| Compound | Symmetry | Case | Method | Remark | Result |
|---|---|---|---|---|---|
| TiAl2 | Pmmn | V_Ti^{0}, supercell of 24 atoms | LDA | - | density of states within about 0.4 eV of the Fermi level 0.737 states/eV per atom |
| Sr2Pd | I4/mcm | (101) surface, 7.6 Å film | GGA-PBEsol | - | computed band gap 0.00 eV |
| ordered Mg0.6Hg0.4Se | I-4m2 | (100) facet, 6.4 Å thick film | MS1 | - | computed band gap 1.22 eV |
| La3In4Ge | I4/mcm | Tl_In, 1-in-16 replacement | r²SCAN | doubtful: the cells may differ in a second way, such as a distortion that only some of them made, so their differences needn't come from the stated change | mean distance from the doped site to its 9 nearest neighbours 3.316 Å |
| TiW2NbO8 | Imm2 | - | GGA-PBEsol | - | bulk modulus 262 GPa |
| ordered K0.6Na0.4I | Immm | S_I (next to 4 K and 2 Na), 1-in-15 replacement | GW (G0W0@r²SCAN) | - | computed gap between filled and empty levels 3.088 eV |
| CdB2GeO6 | R-3 | Zn_Cd, 1-in-4 replacement | EV93 | - | computed widest gap near the Fermi level 4.108 eV; computed gap between filled and empty levels 4.108 eV |
| Mn2Fe2Ni3 | Imm2 | - | GGA-PBEsol | doubtful | density of states within about 0.4 eV of the Fermi level 1.378 states/eV per atom; spin polarisation near the Fermi level -15.00 %; largest spin moment on one atom 1.859 μB |
| ordered PbHgSe0.5S1.5 | P3m1 | - | GGA-PBEsol | - | electron effective mass 0.16 m_e |
| RuPt | R-3m | Pt_Ru^{0}, supercell size: 32 atoms, chemical potential limit: Pt-rich | OFR2 | doubtful: it includes the strain energy of another functional's geometry | formation energy -0.18 eV |
| RhPd3 | I4/mmm | (100) facet, 5.8 Å thick film | GGA-PBEsol | - | spin polarisation near the Fermi level 0.03 %; largest spin moment on one atom 0.427 μB |
| ordered Hf1.5Ti0.5Pd | P4mm | V_Pd^{0} (13-fold site), 24-atom supercell, referenced to the pure elements | PET-MAD-S 1.6 (machine-learned potential) | - | formation energy 2.21 eV |